First-principles data

Formula & Symmetry & Case & Theory & Remark & Franck–Condon relaxation energy in charge state +2 after a vertical transition from charge state +1 [eV] & S$_{HR}$ in charge state +2, from the geometry of charge state +1 & Effective phonon frequency ħΩ for charge state +2 in the +2/+1 configuration coordinate diagram [meV] & Franck–Condon relaxation energy in charge state +1 after a vertical transition from charge state +2 [eV] & S$_{HR}$ in charge state +1, from the geometry of charge state +2 & Effective phonon frequency ħΩ for charge state +1 in the +2/+1 configuration coordinate diagram [meV] \\
\hline
4H-CSi & P6$_{3}$mc, hexagonal & P-on-C substitution adjacent to the C self-interstitial, on the quasi-cubic site of C, net spin 1 μB at charge +2 and 0 μB at charge +1, in a metastable form at charge +1 & DFT-r2SCAN & the pair isn't bound at some charges; such values missed their lab check & 0.59 & 13 & 39 & 0.45 & 9.0 & 44 \\